Computed values

a free-standing (111) film of 3 cation layers cut from monoclinic (P21/c) Hf0.5Zr0.5O2 (Hf and Zr in alternate planes, in-plane lattice relaxed, with areas as cut, bare) was studied in r2SCAN on r2SCAN+rVV10 geometries (remark: not checked against measurements), where its surface energy γ (mean of both faces) equals 1.30 J/m^2, its energy with respect to the bulk monoclinic (P21/c) phase equals 665.1 meV per cation and its magnitude of the vacuum-level step across the film equals 0.00 eV.
Within r2SCAN, polar Pca2₁ ZrO2 containing Mg on 3.12% of cation sites together with compensating O-site vacancies on 1.56% of O sites (clamped to the polar phase's (111) plane at +2% biaxial strain, in its own lowest orientation, one quasi-random Zr31MgO63 cell) (remark: not checked against measurements) is found to have a shortest pseudocubic lattice parameter of 5.113 Å, an intermediate pseudocubic lattice parameter of 5.134 Å and a largest pseudocubic lattice parameter of 5.331 Å.
Within ωB97M-V//ωB97X-D3(BJ), dissociative electron attachment to gas-phase ZrF3Cl yielding ZrF3⁻ + Cl (remark: not checked against measurements) is found to have a thermodynamic threshold (T = 0 K) of 4.08 eV.
gaseous PtBr4⁺ (quartet, cation of: platinum tetrabromide) was studied in ωB97X-D3(BJ) (remark: a ground state's spin is unsure), where its zero-point energy equals 0.093 eV, its lowest harmonic frequency equals 43 cm^-1 and its highest harmonic frequency equals 299 cm^-1.
wurtzite AlN alloyed with La at 4.17% of the cation sites (stress-free, one quasi-random Al46La2N48 cell, single domain) was studied in PBEsol (remark: the same calculation in r2SCAN+rVV10 missed its lab check), where its d33 equals 6.8 pm/V, its d31 equals -2.8 pm/V, its d15 equals -4.5 pm/V and its effective d33,f of a film clamped by its substrate, along c equals 4.95 pm/V.
Within rev-vdW-DF2, N-N bond scission in adsorbed N2 to give 2 N* on Rh(111) precovered by 6.0 N nm⁻² (1.01 nm² cell) (remark: this method missed its lab check on clean surfaces' barriers; the layer rearranges into a lower form than its reference; the layer has a lower arrangement that the search missed) is found to have an activation barrier for the back reaction starting from separately adsorbed products of 1.87 eV.
One HF molecule in densified a-SiO2 was studied in transition-state theory on r2SCAN on r2SCAN+rVV10 geometries (remark: not checked against measurements; the glass is a bond-switching model; may hold only below about 10^4 Pa; uncertain by an order of magnitude or more; a real film may be far more permeable; in some cells a lower path may be missing), where its decadic logarithm of the gas permeability coefficient in mol/(m s Pa), low-concentration limit, 25 °C, median of 5 model cells equals -28.5.
Within transition-state theory on HSE06-D3(BJ)//r2SCAN+rVV10, B2H6 adsorbed on pristine Si(100) with tilted dimers in a p(2×2) arrangement (1.18 nm² cell, gas at 10 Pa) (remark: not checked against measurements) is found to have a lg θ_eq for molecular adsorption at 250 °C, with no reactions considered of -6.7.